RbHgCO3F (space group P-6m2) by LDA -> average DOS within approximately ±0.2 eV of the Fermi level 0.330 states/eV per atom
Mg3Ag4Al (space group I4/mmm) by BLYP -> average DOS within approximately ±0.2 eV of the Fermi level 0.224 states/eV per atom